Calculated properties

Compound, Space group, Case, Functional, Remark, Result
a-InGaZnO (In:Ga:Zn = 2:1:1), -, "O atom (bonded to 4 In; 2.86 Å from the defect) at an O vacancy holding two H (charge 0; as two H on metals; the missing O was bonded to 1 In, 2 Ga and 1 Zn; nearest metals Ga at 1.7 Å, Zn at 1.8 Å, In at 2.2 Å, Ga at 3.1 Å and In at 3.7 Å)", LAK on r2SCAN geometries, such values missed their lab check; a learned potential made the glass, quadrupole coupling C_Q of ¹⁷O -3.12 MHz
reaction Ru(EtCp)2* → Ru(EtCp)* + (EtCp)* on Al-terminated RuAl(100) precovered with 1.9 CH3CH(CH2)CH3 per nm², -, simulation cell of 1.61 nm² in the surface plane, RPBE//rev-vdW-DF2, "the path may rise further; only an estimate, as no saddle converged", energy of the transition state relative to the gas-phase reactant 4.01 eV
A-type lanthanum oxide, -, "nearest-neighbor F_O–Ge_La pair, charge +1, spin 1/2, on the O site with 6 La at a mean 2.73 Å, about Cs symmetry, nucleus: F with 5 La at 2.54 to 2.91 Å, part of the defect, 3.3 Å from the atom with the most spin", HSE06 hybrid DFT, this charge is never the stable one; in a test radical the isotropic part was over 25% off the all-electron value, principal ¹⁹F hyperfine value (smallest in size) 29.5 MHz; principal ¹⁹F hyperfine value (middle in size) 29.6 MHz; principal ¹⁹F hyperfine value (largest in size) 49.0 MHz; core-polarization part of the isotropic ¹⁹F hyperfine coupling -2.86 MHz
unimolecular decomposition of OsOCl₄(g) to OsCl₄(g) and O(g), -, -, CCSD(T)//ωB97X-D3(BJ), not checked against measurements; some of this molecule's thresholds have a large triples correction; a ground state's spin is unsure, bond dissociation energy at 0 K 4.80 eV
orthorhombic hafnium oxide (HfO₂), Pca2₁, "nearest-neighbor N_O–Si_Hf pair, charge 0, spin 1/2, on the O site with 3 Hf at a mean 2.10 Å, about C1 symmetry, nucleus: Hf with 6 O at 2.11 to 2.29 Å and 1 N at 2.29 Å, 2.29 Å from the atom with the most spin", PBEsol on HSE06 geometries, this charge is never the stable one; the electron may be partly the host's own; the isotropic part lacks core polarization, isotropic ¹⁷⁷Hf hyperfine coupling a -20.1 MHz; axial ¹⁷⁷Hf hyperfine coupling b (A∥ = a + 2b) -0.43 MHz
cubic diamond (carbon), -, "nearest-neighbor Be_C–O_C pair, spin-polarized, total moment 1 μB at charge state -1 and 0 μB at charge state -2", DD-r2SCAN, -, transition level above valence band (-1/-2) 4.78 eV; transition level below conduction band (-1/-2) 0.81 eV
orthorhombic silicon carbodiimide nitride (Si₂CN₄), Aea2, "point defect Pd_Si, chemical potentials referenced to the elemental phases", HSE06 hybrid DFT, a hybrid suits this metal reservoir poorly; not checked against measurements, formation energy with Fermi level at valence band top (charge -3) 17.54 eV; formation energy with Fermi level at valence band top (charge -4) 23.30 eV
amorphous Ga-Zn oxide (Ga:Zn = 5:1), -, "O atom (bonded to 1 Ga and 2 Zn; 3.78 Å from the defect) at an O vacancy with one H 2.8 Å away (charge -1; as H on metal; the missing O was bonded to 3 Ga; the metals nearest to the vacant site are Ga at 1.5 Å, Ga at 1.6 Å, Ga at 2.3 Å, Ga at 2.9 Å and Ga at 3.1 Å)", HSE06 on r2SCAN geometries, such values missed their lab check; a learned potential made the glass; metals trap two of the electrons, quadrupole coupling C_Q of ¹⁷O 5.18 MHz
"hydroxylated monoclinic ZrO2(-111), with 4.5 bridging OH per nm²", -, "C atom (bonded to 3 H and N; C-N 1.45 Å) of intact adsorbed Zr(NEtMe)4, coverage 0.75 per nm²", PBEsol ΔSCF on r2SCAN+rVV10 geometries, not checked against measurements; a bond of the surface opens, "core-level C 1s binding-energy shift (relative to C bonded to 3 H and N in gaseous Zr(NEtMe)4, a mean over 4 such atoms) -0.33 eV"
vapor-phase conversion of Ti(CH₃)Cl₃ and CH₃ into Ti(CH₃)Cl₂ and CH₃Cl by an abstraction mechanism, -, -, transition-state theory with Eckart tunneling on r2SCAN-D4//ωB97X-D3(BJ), not checked against measurements, "log10 of the rate constant in cm³ molecule⁻¹ s⁻¹ (100 °C, high-pressure limit) -21.8; log10 of the rate constant in cm³ molecule⁻¹ s⁻¹ (200 °C, high-pressure limit) -19.0; log10 of the rate constant in cm³ molecule⁻¹ s⁻¹ (300 °C, high-pressure limit) -17.3; log10 of the rate constant in cm³ molecule⁻¹ s⁻¹ (400 °C, high-pressure limit) -16.2"
"thermal ALD of HfSi on Si-terminated HfSi(210) (axes b < c < a) from HfCp2Cl2, then SiH2I2", -, "doses: 10 Pa for 2 s then 100 Pa for 10 s, with 5 s purges", a mean-field microkinetic model on RPBE//rev-vdW-DF2 (worse than guessing on published processes), "this model missed its lab check; the model has no sink for the precursor's carbon, so any that stays limits growth; no growth of HfSi; that may be false, as this functional puts deposition too far uphill", net Hf growth per cycle (100 °C) 0.00 atoms/nm²; net Si growth per cycle (100 °C) 0.00 atoms/nm²; net Hf growth per cycle (200 °C) 0.00 atoms/nm²; net Si growth per cycle (200 °C) 0.00 atoms/nm²
interstitial Pt in amorphous Al₂O₃, -, "defect charge +3, EF at mid-gap, mean over cells (lowest-energy site in each)", r2SCAN meta-GGA, not checked against measurements; a learned potential made the glass, solution energy (against bulk Pt) 6.38 eV; solution energy (against a free Pt atom) 0.71 eV